Simulation summary

With r2SCAN meta-GGA, we obtain for the (100) surface of HoMn2Si2 (space group I4/mmm) (3.8 Å film) (remark: doubtful: the cell isn't fully relaxed) a density of electronic states g(E) within roughly 0.2 eV on either side of the Fermi level of 0.968 states/eV per atom, a spin polarization around the Fermi energy of -33.30 % and a maximum local spin moment of 3.794 μ_B.

With MS0, we obtain for the (11-20) surface plane of TaW4Mo (space group #164) (11.2 Å slab) a density of electronic states g(E) within roughly 0.2 eV on either side of the Fermi level of 0.586 states/eV per atom.

With r2SCAN meta-GGA, we obtain for the point defect P_Sn in half-Heusler TaCoSn (space group #216) (sublattice concentration 1/8) (remark: doubtful: the moment doesn't fit the electron count, so bands are partly filled on this k-mesh) a total spin magnetic moment of the cell of 0.777 μ_B and a maximum local spin moment of 0.098 μ_B.

Calculations on La substituting for Ba in BaPtZn (space group P63/mmc) (1 in 8) with DFT (PBEsol) yield a ΔE_sub of -0.34 eV.